Compound	Symmetry	Case	Method	Remark	Result
YScInN3	Pmmm	-	MACE-MPA-0 (machine-learned potential)	-	v_t (polycrystal) 4.360 km s⁻¹; Debye temperature Θ_D from the average sound velocity 609.8 K
C54 titanium disilicide	-	tin incorporated on the silicon sublattice, +2.4% biaxial strain in the (001) plane, 1/24 doping	r²SCAN	-	N(E) within ~0.4 eV of E_F 0.346 states/eV per atom
ScB2	-	(11-20) film, about 11 Å thick, with Hf for the outermost Sc	GGA-PBEsol	-	average nearest-neighbor distance 2.000 Å; vertical distance between the top and bottom atoms 9.489 Å; distance from a substituted site to the nearest host atom in the film 2.528 Å
CdHgZn2S4	Cm	under +1% of biaxial strain in the (10-10) plane	GGA-PBEsol	-	lattice parameter along the a axis 6.751 Å; lattice parameter b 3.977 Å; c-axis length 13.22 Å
MgCd4HgSeS5	Cm	-	GGA-PBEsol	-	theoretical E_gap 0.93 eV
geikielite (MgTiO3)	R-3	(0001) surface, 4.6 Å film	r2SCAN+rVV10	-	specific surface energy 1.42 J m-2
tantalum pentoxide (Ta2O5)	Cmmm	(110) face, 11.1 Å thick film	GGA-PBEsol	-	ionization energy 6.56 eV
alpha-rhodium(III) oxide	-	-	PET-MAD-S 1.6+D3(BJ) (machine-learned potential)	-	V/N 10.5 Å^3/atom
PdPt2Ni12	C2/m	-	GGA-PBEsol	-	N(E) within ~0.4 eV of E_F 1.560 states/eV per atom; spin polarization near the Fermi level -64.93 %; maximum local spin moment 0.717 μ_B
In3Al2P2As3	Cm	-	r²SCAN	-	ΔH_f -0.49 eV per atom
PdNiGeSi	Pmm2	-	MACE-MPA-0 (machine-learned potential)	-	compression modulus 128 GPa
Ge3Si3N8	C2	neutral silicon-site vacancy (site 1 of 2), 28-atom supercell, elemental reference states	PBEsol+D3(BJ)	doubtful: it includes the strain energy of another functional's geometry	ΔE_f 10.66 eV